First-principles data

When O8 Ti3 Zn2 (space group C2/m) is calculated with DFT-HSE06, the lattice constant a is 10.24 angstrom, the lattice parameter b is 5.988 angstrom and the unit-cell parameter c is 5.064 angstrom. We ran r²SCAN+rVV10 on a Ni1 Sn1(10$\bar{1}$1) slab (space group P6/mmm) (8.3 Å thick layer) and found that its vacuum work function is 4.76 eV.